DFT results

PBEsol predicts that the NiTeO4 (110) surface [Imma] (6.4 Å slab) (remark: not the ground state) has a total magnetic moment per atom of 0.11 μB/atom.
PBEsol predicts that the ZrMnPt2 (100) surface [I4/mmm] (6.0 Å slab) has a total magnetic moment per atom of 0.88 μB/atom.
LDA+U gives MgNd2Ni2 [P4/mbm] a total magnetic moment per atom of 1.26 μB/atom.
PBEsol+SOC predicts that NdNi2Ge2 [I4/mmm] has a total magnetic moment per atom of 0.70 μB/atom.
HSE06 predicts that Ti3Au4 [I4/mmm] has a total magnetic moment per atom of 0.09 μB/atom.
HISS gives the CoIn2 (100) surface [Fddd] (3.9 Å slab) a total magnetic moment per atom of 0.62 μB/atom.
HSE12s gives HfFe2Ni3 [Imm2] (remark: doubtful: the cell isn't fully relaxed) a total magnetic moment per atom of 1.41 μB/atom.
r²SCAN gives Fe3Co2Pd [P4/mmm] a total magnetic moment per atom of 2.18 μB/atom.
HSE06 gives the WRh2Co (010) surface [Ama2] (9.2 Å slab) (remark: doubtful) a total magnetic moment per atom of 0.43 μB/atom.
LDA+U predicts that the VBiO3 (100) surface [Pnma] (8.4 Å slab) has a total magnetic moment per atom of 0.40 μB/atom.
SOGGA gives DyRuAsO [P4/nmm] a total magnetic moment per atom of 1.23 μB/atom.
PBEsol predicts that a (100) film of WPt2Ni (about 10 Å thick ({110} on the underlying tetragonal axes), with Mn for the outermost Ni) has a total magnetic moment per atom of 0.35 μB/atom.
HSE03 predicts that FeCo3Ge [Cmcm] has a total magnetic moment per atom of 1.56 μB/atom.
HSE06 predicts that the (0001) surface of GdCd3 [P63/mmc] (7.4 Å film) has a total magnetic moment per atom of 1.84 μB/atom.
r²SCAN predicts that the (100) surface of SrMnPdAs2 [I-4m2] (4.2 Å film) has a total magnetic moment per atom of 0.71 μB/atom.
r²SCAN gives the (100) surface of Sr2FeMoO6 [I4/m] (11.0 Å film) (remark: doubtful) a total magnetic moment per atom of 0.40 μB/atom.
HSE06 gives Mg4Mn3CdS4Te4 [Cm] a total magnetic moment per atom of 0.94 μB/atom.
HSE06 gives the (11-20) surface of PtNi2Cu3 [P-6m2] (5.2 Å film) (remark: doubtful) a total magnetic moment per atom of 0.32 μB/atom.
HISS predicts that the BaFeSi3 (100) surface [I4mm] (10.6 Å slab) has a total magnetic moment per atom of 0.52 μB/atom.
LDA predicts that La3IrO7 [Cmcm] has a total magnetic moment per atom of 0.14 μB/atom.
PBEsol+SOC predicts that Li3SmBi2 [P-3m1] has a total magnetic moment per atom of 0.91 μB/atom.
PBEsol predicts that the TiMnSb (11-20) surface [P63/mmc] (6.7 Å slab) (remark: doubtful) has a total magnetic moment per atom of 0.81 μB/atom.
r²SCAN gives Co2PdPt [P-1] a total magnetic moment per atom of 1.21 μB/atom.
WC predicts that the Mn2AuN (11-20) surface [R-3m] (8.6 Å slab) has a total magnetic moment per atom of 1.28 μB/atom.
r²SCAN gives LaMoO4 [I41/amd] a total magnetic moment per atom of 0.17 μB/atom.
HSE06 predicts that the cubic Mn2FeGa (110) surface (6.0 Å slab) has a total magnetic moment per atom of 2.59 μB/atom.
r²SCAN gives LaIrCoO6 [P312] a total magnetic moment per atom of 0.33 μB/atom.
r²SCAN predicts that the (010) surface of FePt3Ni4 [Immm] (7.5 Å film) has a total magnetic moment per atom of 0.98 μB/atom.
PBEsol gives Mn2Co4Ga2C [I4/mmm] a total magnetic moment per atom of 0.84 μB/atom.
PBEsol gives Mn4CoAl5 [P4/mmm] a total magnetic moment per atom of 0.89 μB/atom.
r²SCAN predicts that PdCoGe [P4/nmm] has a total magnetic moment per atom of 0.29 μB/atom.
PBEsol gives Ti10Mn8FeRu [I4/mmm] a total magnetic moment per atom of 0.23 μB/atom.